Simulation summary

1. ZrO₂ (P4₂/nmc), Coᵢ: DFT (r2SCAN) Q_Bader(Co), q = 0 0.54 e, Q_Bader(Co), q = -1 0.26 e
2. C (Fd3̄m), Co_C: DFT (r2SCAN) Q_Bader(Co), q = +1 0.71 e, Q_Bader(Co), q = 0 0.70 e, Q_Bader(Co), q = -2 0.64 e
3. tetragonal BaTiO₃, Co_Ba: DFT (r2SCAN) (remark: the perfect host is probably unstable at 0 K) Q_Bader(Co), q = +2 1.61 e, Q_Bader(Co), q = +1 1.44 e, Q_Bader(Co), q = 0 1.30 e
4. adatom on Co(0001), added Co atom (originally bonded to 3 Co) carrying 2 CH3COO, in-plane supercell area: 1.31 nm2: r2SCAN+rVV10 atomic charge of Co from Bader analysis 0.63 e, total Bader charge on the ligands -1.40 e, outward displacement of the Co atom 0.12 Å, shortest bond length between the Co atom and the surface 2.25 Å, number of remaining Co–surface bonds 4
5. CoCl₂(101̄4) surface, top Co atom (originally bonded to 5 Cl) carrying 2 I (the surface has 2 Cl fewer), in-plane supercell area: 1.49 nm2: r2SCAN+rVV10 atomic charge of Co from Bader analysis 1.04 e, total Bader charge on the ligands -0.79 e, outward displacement of the Co atom 0.07 Å, shortest bond length between the Co atom and the surface 2.31 Å, number of remaining Co–surface bonds 2
6. ZnSe, Coᵢ: DFT (r2SCAN) Q_Bader(Co), q = +2 0.78 e, Q_Bader(Co), q = +1 0.53 e
7. ordered Ge₀.₂₅Si₀.₇₅ (P4̄m2), Co_Ge, ordered phase of the alloy: DFT (r2SCAN) (remark: this charge state isn't settled; may be far off, from a poor partition) Q_Bader(Co), q = -1 -0.45 e
8. α-Ga₂O₃ (R3̄c), Coᵢ: DFT (r2SCAN) (remark: this charge state isn't settled) Q_Bader(Co), q = +2 1.26 e
9. tetragonal PbTiO3 (P4mm), Co on Ti's site: DFT (r2SCAN) Q_Bader(Co), q = 0 1.77 e, Q_Bader(Co), q = -1 1.62 e, Q_Bader(Co), q = -2 1.36 e
10. ZnTe, Coᵢ: r2SCAN+rVV10 (remark: this charge state isn't settled) Q_Bader(Co), q = -1 -0.15 e
11. α-SnO (P4/nmm), Co_Sn: r2SCAN+rVV10 Q_Bader(Co), q = 0 1.22 e
12. α-GeTe (R3m), Co on Ge's site: r2SCAN+rVV10 Q_Bader(Co), q = 0 0.61 e, Q_Bader(Co), q = -1 0.39 e, Q_Bader(Co), q = -3 -0.18 e
13. bare (100) facet of CoO, top Co atom (originally bonded to 5 O) carrying 1 hfac (the surface has 1 H on its O atoms), in-plane supercell area: 1.42 nm2: r2SCAN+rVV10 atomic charge of Co from Bader analysis 1.35 e, total Bader charge on the ligands -0.89 e, outward displacement of the Co atom 0.07 Å, shortest bond length between the Co atom and the surface 2.08 Å, number of remaining Co–surface bonds 4